First-principles data

According to r2SCAN-D4//ωB97X-D3(BJ), dissociative electron capture by gaseous InF3(C2H4) to give InF2(C2H4) + F⁻ (remark: not checked against measurements) has a 0 K thermochemical threshold energy of 1.31 eV. At the ωB97M-V//ωB97X-D3(BJ) level, dissociative electron capture by gaseous CF3CF2CH3 to give CH3CF2CF2 + F⁻ (parent molecule: 1,1,1,2,2-pentafluoropropane) (remark: not checked against measurements) shows a 0 K thermochemical threshold energy of 2.09 eV. According to ωB97M-V//ωB97X-D3(BJ), the gas-phase dissociative electron attachment e⁻ + GaMe2(O2CH) → GaMe2 + O2CH⁻ (remark: not checked against measurements) has a 0 K thermochemical threshold energy of 1.62 eV. At the ωB97M-V//ωB97X-D3(BJ) level, dissociative electron capture by gaseous RuH2(CO)2 to give RuH(CO)2 + H⁻ (remark: not checked against measurements) shows a 0 K thermochemical threshold energy of 2.14 eV. According to B2GP-PLYP-D3(BJ)//ωB97X-D3(BJ), the gas-phase dissociative ionization e⁻ + GeH2(thf) → GeH(thf) + H⁺ + 2 e⁻ (thf: tetrahydrofuran) (remark: not checked against measurements) has a 0 K thermochemical threshold energy of 16.51 eV. At the B2GP-PLYP-D3(BJ)//ωB97X-D3(BJ) level, the gas-phase ion-pair formation e⁻ + InMe(NiPr2) → In(NiPr2)⁺ + CH3⁻ + e⁻ (remark: not checked against measurements) shows a 0 K thermochemical threshold energy of 7.31 eV. At the CCSD(T)//ωB97X-D3(BJ) level, gas-phase negative ion formation via e⁻ + ScFCl2 → ScFCl⁻ + Cl (remark: not checked against measurements; spin-contaminated) shows a 0 K thermochemical threshold energy of 3.94 eV. At the ωB97M-V//ωB97X-D3(BJ) level, the gas-phase ion-pair formation e⁻ + MoCpCl(CO)2 → MoCp(CO)2⁺ + Cl⁻ + e⁻ (remark: not checked against measurements; a ground state's spin is unsure) shows a 0 K thermochemical threshold energy of 7.15 eV. At the B2GP-PLYP-D3(BJ)//ωB97X-D3(BJ) level, the electron-impact fragmentation of SiH(NH2) gas into the positive ion SiH⁺ and the negative ion NH2⁻ (remark: not checked against measurements) shows a 0 K thermochemical threshold energy of 11.68 eV. At the PBE0-D3(BJ)//ωB97X-D3(BJ) level, the gas-phase dissociative electron attachment e⁻ + Ru(allyl)I → Ru(allyl) + I⁻ (remark: not checked against measurements) shows a 0 K thermochemical threshold energy of 0.14 eV. According to B2GP-PLYP-D3(BJ)//ωB97X-D3(BJ), electron-impact cracking of MnF3 gas to MnF2⁺ + F + 2e⁻ (remark: not checked against measurements) has a 0 K thermochemical threshold energy of 14.24 eV. According to ωB97M-V//ωB97X-D3(BJ), the gas-phase dissociative electron attachment e⁻ + PPhCl2 → PCl2 + Ph⁻ (remark: not checked against measurements) has a 0 K thermochemical threshold energy of 2.33 eV. According to PBE0-D3(BJ)//ωB97X-D3(BJ), the gas-phase ion-pair formation e⁻ + LaCl3(PH3) → LaCl2(PH3)⁺ + Cl⁻ + e⁻ (remark: not checked against measurements) has a 0 K thermochemical threshold energy of 7.19 eV. At the ωB97M-V//ωB97X-D3(BJ) level, dissociative electron capture by gaseous SiF2ClI to give SiF2I + Cl⁻ (remark: not checked against measurements) shows a 0 K thermochemical threshold energy of 1.25 eV. According to r2SCAN-D4//ωB97X-D3(BJ), the gas-phase dissociative electron attachment e⁻ + W(C6H6)(CO)3 → W(C6H6)(CO)2⁻ + CO (remark: not checked against measurements) has a 0 K thermochemical threshold energy of 1.31 eV. At the r2SCAN-D4//ωB97X-D3(BJ) level, the gas-phase dissociative ionization e⁻ + GaH2(NiPr2) → GaH2⁺ + NiPr2 + 2 e⁻ (remark: not checked against measurements) shows a 0 K thermochemical threshold energy of 10.31 eV.